DFT results

Compound & Symmetry & System & Method & Average volume per atom [Å3/atom] \\
\hline
Mg$_{2}$ZnO$_{3}$ & I4/mmm & uniaxial strain ε = -1.2% along [110] & PET-MAD-S 1.6 (machine-learned potential) & 9.4 \\
Ca$_{2}$LaNbO$_{6}$ & I4/m & - & GGA-PBEsol & 14.3 \\